[DFT (PBEsol)] S_Si at the (011) twin boundary in C54 TiSi2, Γ = 1/1.13 atoms/nm², orthorhombic axes labelled so that a < b < c (remark: not checked against measurements): segregation energy at the most stable site, relative to a substitutional site in bulk TiSi2 (negative = favorable segregation) = 0.07 eV